Computed values

AgBC4P4 (P-43m) by PBEsol => C11 33.14 GPa, C12 33.71 GPa, C44 0.75 GPa, maximum phonon frequency at Γ (simulation cell) 1479 cm⁻¹
Hg3Zn2Te5 (mercury zinc telluride) (F222), I_Te center (site 2 of 3), 1/15 substitution by MACE-MPA-0 (machine-learned potential) => energy of substitution 0.05 eV